When MoWNbC3 in P-6m2 (P-6m2 ordering, 0% unlike pairs) is calculated with GGA-PBEsol, the formation energy is -0.2 eV/atom.
When Al3Ta3N8 in Pm is calculated with r2SCAN meta-GGA, the formation energy is -1.2 eV/atom.